DFT results

1. CoAl (Pm-3m, cubic), tensile loading in the [110] direction, uniaxial stress state: DFT (r2SCAN) (remark: run without spin, though a magnetic state lies lower at the highest stress; past the first instability in r2SCAN) distance between the Co-Al neighbours that the load stretches most (at 27.5% tensile strain) 2.884 Å, distance between the Co-Al neighbours that the load stretches most (at 30% tensile strain) 2.927 Å